Simulation summary

Within DFT-PBE, SbTe4 in P4/mcc (-0.75% biaxial strain in the (001) plane) (remark: doubtful) is found to have a density of states within about 0.2 eV of the Fermi energy of 0.317 states/eV per atom and a total energy per atom referenced to zero strain of 0.890 meV per atom.

Within DFT-PBE, indium iron oxide (InFeO3) in Pm-3m is found to have a density of states within about 0.2 eV of the Fermi energy of 0.450 states/eV per atom, a spin polarization ratio near the Fermi energy of -52.12 % and a maximum local spin moment of 2.431 μB.

Within rev-vdW-DF2, platinum rhenium sulfide (PtReS4) in P2/m (under 4 GPa pressure) is found to have a density of states within about 0.2 eV of the Fermi energy of 0.525 states/eV per atom.

Within DFT (LDA), calcium cadmium zinc antimonide (CaCdZnSb2) in P3m1 ((0001) in-plane biaxial strain of +1%) is found to have a density of states within about 0.2 eV of the Fermi energy of 0.051 states/eV per atom.

Within DFT-PBEsol, NiAs-type TiSb in P63/mmc is found to have a density of states within about 0.2 eV of the Fermi energy of 0.931 states/eV per atom.

Within DFT-PBE, fluorite-type PtSn2 is found to have a density of states within about 0.2 eV of the Fermi energy of 0.366 states/eV per atom, a ⟨vF⟩ of 8.822 10⁵ m/s, a G_Hill of 23.85 GPa, a Young's modulus (Voigt–Reuss–Hill average) of 65.78 GPa, an elastic stiffness c11 of 131.0 GPa and an elastic stiffness c12 of 70.63 GPa.

Within DFT-PBEsol, ZnSiAs2 in R3m is found to have a density of states within about 0.2 eV of the Fermi energy of 0.158 states/eV per atom and a ⟨vF⟩ of 4.288 10⁵ m/s.

Within r2SCAN+rVV10, ordered Hf0.5Ti0.5N in C2/m ((001) in-plane biaxial strain of +2.4%, no out-of-plane cell relaxation) is found to have a density of states within about 0.2 eV of the Fermi energy of 0.422 states/eV per atom.

Within DFT (LDA), titanium molybdenum sulfide (TiMoS4) in P-6m2 (using the WMoS4 cell parameters) (remark: doubtful) is found to have a density of states within about 0.2 eV of the Fermi energy of 0.179 states/eV per atom.

Within DFT-r2SCAN, zirconium vanadium nitride (ZrVN2) in P-6m2 is found to have a density of states within about 0.2 eV of the Fermi energy of 0.675 states/eV per atom and a ⟨vF⟩ of 3.449 10⁵ m/s.

NbWS2Se2 in P-6m2 was studied in DFT (LDA), where its density of states within about 0.2 eV of the Fermi energy equals 0.483 states/eV per atom.

Within DFT-r2SCAN, Li2Cu2WS4 in I-42m is found to have a density of states within about 0.2 eV of the Fermi energy of 0.795 states/eV per atom.

Within rev-vdW-DF2, AlBP2 in C2/m is found to have a density of states within about 0.2 eV of the Fermi energy of 0.048 states/eV per atom.

Within DFT-PBE, nickeline (NiAs) in P63/mmc is found to have a density of states within about 0.2 eV of the Fermi energy of 0.604 states/eV per atom and a ⟨vF⟩ of 5.221 10⁵ m/s.

Pt3PdGeSi3 in Pm was studied in TPSS, where its density of states within about 0.2 eV of the Fermi energy equals 0.252 states/eV per atom.

strontium ruthenium tin oxide (Sr2RuSnO6) in I4/m was studied in DFT-PBE, where its density of states within about 0.2 eV of the Fermi energy equals 0.482 states/eV per atom, its spin polarization ratio near the Fermi energy equals -99.86 % and its maximum local spin moment equals 1.327 μB.